Ag3Cu5 (P2/m), +1.5% biaxial strain in the (001) plane by EAM (force field) -> E_strain 0.488 meV per atom, mean in-plane stress σ_∥ (positive = tensile) 0.331 GPa
TiGaO3 (R3c) by PBEsol -> volume per atom 10.2 Å3/atom
bcc Cr, +1% (001) biaxial strain by PET-MAD-S 1.6 (machine-learned potential) -> E_strain 3.011 meV per atom, mean in-plane stress σ_∥ (positive = tensile) 4.084 GPa
BaCuMnSe3 (P21/m) by r2SCAN -> total magnetic moment per atom 0.67 μB per atom